## HP2-silicon disulfide, As atom occupying a Si lattice site, 4e (0.2, 0.13, 0.66), under optimal growth conditions for forming this defect
r2SCAN with HSE06 band edges results
formation energy for E$_F$ in the middle of the band gap: 1.08 eV

## SiC, Zr migration by the interstitial mechanism, 3C, charge +4
RPA+ on HSE06's orbitals results
remark: In r2SCAN a form with the displaced host atom further from the guest, or the host further rearranged, lies up to 0.5 eV below the lowest compact form; this method missed its lab check
energy barrier for migration in three dimensions: 2.62 eV

## bixbyite In2O3 (space group Ia-3), F on O's site next to a vacancy of O
DFT (r2SCAN) results
pairing energy (positive = bound) for (F$_{O}$–V$_{O}$)$^{+3}$ formed from F$_{O}^{+1}$ + V$_{O}^{+2}$: -0.67 eV
pairing energy (positive = bound) for (F$_{O}$–V$_{O}$)$^{+2}$ formed from F$_{O}^{+1}$ + V$_{O}^{+1}$: -0.31 eV

## Y$_8$SiTe$_3$Se$_3$ (space group R$\bar{3}$m), neutral Y-site vacancy, 6c position, (x, y, z) = (0, 0, 0.26), yttrium-rich environment
r2SCAN+rVV10 results
formation enthalpy: 1.05 eV

## Zr$_5$Hf (space group P6/mmm), neutral Zr-site vacancy, 4h (1/3, 2/3, z) site with z = 0.25, under zirconium-rich conditions
DFT (r2SCAN) results
formation enthalpy: 1.87 eV

## scandium oxysulfide (space group P6$_3$/mmc), H interstitial, under the most favorable growth conditions for the defect
r2SCAN with HSE06 band edges results
formation energy for E$_F$ in the middle of the band gap: 1.94 eV

## alpha-quartz silica, Sb atom occupying a Si lattice site
hybrid DFT (HSE06) results
donor level (+1/0) above E$_v$: 3.56 eV
donor level (+1/0) below E$_c$: 4.25 eV
acceptor level (0/-1) above E$_v$: 4.13 eV
acceptor level (0/-1) below E$_c$: 3.68 eV

## Zr8C5N3 (space group R-3m), (0001) surface, ending in 2 N (out of CN3) over 4 Zr
DFT (r2SCAN) results
vacuum work function: 4.77 eV